Simulation summary

AM05 gives RhW$_{3}$ [Pm$\bar{3}$n, cubic] a near-Fermi-level density of states (DOS, window half-width ≈ 0.2 eV) of 1.088 states/eV per atom.
LDA gives SnIn$_{3}$ [Pm$\bar{3}$m, cubic] a heat of formation of 0.0 eV atom⁻¹.
r²SCAN predicts that AgBTe$_{2}$ [Cc, monoclinic] (under 4 GPa) (remark: doubtful: it relaxed to a cell whose proportions differ from the given one's by over 8%) has a calculated smallest direct gap of 0.920 eV.
r²SCAN predicts that Ni$_{5}$Ta [Cmmm, orthorhombic] (biaxial ε$_{∥}$ = -1.5%, (001) plane) has a near-Fermi-level density of states (DOS, window half-width ≈ 0.2 eV) of 0.781 states/eV per atom, an energy relative to the unstrained structure of 5.192 meV atom⁻¹ and a mean biaxial stress (tension positive) of -4.823 GPa.
HSEsol gives PtSnHfSe$_{6}$ [R3, rhombohedral] ((0001) biaxial strain, ε$_{∥}$ = +2.4%, ε$_{⊥}$ = 0) a calculated smallest direct gap of 1.592 eV.
optB86b-vdW predicts that Cu3Ag [I4/mmm] has a near-Fermi-level density of states (DOS, window half-width ≈ 0.2 eV) of 0.290 states/eV per atom and an average electron speed at the Fermi level of 11.02 10⁵ m/s.
r2SCAN+D3(BJ)-ATM predicts that KAsF4 [C2] has a static dielectric constant of 6.
mTASK gives SnHgTeSe [Cm] a CBM effective mass of 0.33 mₑ.
r²SCAN predicts that In5Al3P5As3 [P3m1] has a cell parameter a of 4.102 Å, a lattice constant c of 27.07 Å, a density ρ of 4.356 g/cm3 and an average nearest-neighbor distance of 2.490 Å.
GGA-PBEsol gives Zn$_{3}$BeSe$_{4}$ [Pm, monoclinic] (biaxial ε$_{∥}$ = +0.8%, (010) plane) a softest optical mode frequency at q = 0 (negative if unstable) of 55.04 cm^-1, an ε$_{∞}$ (isotropic average) of 6.941 and a mean long-wavelength refractive index of 2.635.
LDA predicts that ScZrRuCo [F-43m] (on the lattice of ScZrRuIr) has a near-Fermi-level density of states (DOS, window half-width ≈ 0.2 eV) of 0.526 states/eV per atom and a max. atomic spin moment m$_{s}$ of 0.000 μB.
HSE gives MgB2SeS3 [Cm] (+1.5% biaxial strain in the (100) plane) a calculated smallest direct gap of 3.158 eV, an energy relative to the unstrained structure of 2.966 meV atom⁻¹ and a mean biaxial stress (tension positive) of 1.710 GPa.